DFT results

| crystal | space group | system | method | surface energy γ [J m⁻²] |
|---|---|---|---|---|
| Ga(SO4)F | P-1 | (001) surface, ending in half a plane of Ga over O | r²SCAN | 0.78 |
| triclinic barium zinc pyrophosphate | P1̄ | (010) slab, O termination above O and O | r²SCAN | 0.38 |